We ran optB86b-vdW on a vertical stack of monolayer ZrS$_{2}$ (top) and polar monolayer CuBiP$_{2}$S$_{6}$ (bottom) (√3×√3-on-1×1 heterostructure, rotation angle θ = 30°, misfit strain in the polar layer, which is polarized away from the ZrS$_{2}$ on its Cu-free side) (remark: not checked against measurements) and found that its E$_{v}$(ZrS$_{2}$) − E$_{v}$(polar layer) is -0.150 eV, its ZrS$_{2}$ VBM with respect to the vacuum level below the polar layer is -6.217 eV, its conduction band discontinuity, E$_{c}$(ZrS$_{2}$) − E$_{c}$(polar layer) is -1.019 eV and its E$_{C}$ of ZrS$_{2}$ relative to E$_{vac}$ on the polar-layer side of the stack is -5.091 eV.

We ran rev-vdW-DF2 on CH3OH adsorbed on Ru(0001) precovered with 1.3 hfac per nm² (1.59 nm² cell, hfac: hexafluoroacetylacetonate) (remark: this method missed its lab check on clean surfaces; the clean surface's cell may differ in width) and found that its E$_{ads}$ − E$_{ads}$(clean surface), positive if weaker is -0.43 eV.

When diffusion of the pair of substitutional Mg and a vacancy on Al sites along the Σ5 (310)[001] symmetric tilt grain boundary in CsCl-type IrAl is calculated with r2SCAN (remark: not checked against measurements), the migration energy along [001] is 1.68 eV, the migration energy along [1$\bar{3}$0] is 4.79 eV, the lowest-direction migration energy relative to bulk is -1.20 eV and the migration barrier in the easiest direction minus the bulk's, plus the segregation energy is -1.09 eV.

When the gas-phase ion-pair formation e⁻ + Pt(CO)3(py) → Pt(CO)2(py)⁻ (as loosely held pieces) + CO⁺ + e⁻ (py: pyridine) is calculated with r²SCAN-D4//ωB97X-D3(BJ) (remark: not checked against measurements), the 0 K thermochemical threshold energy is 13.91 eV.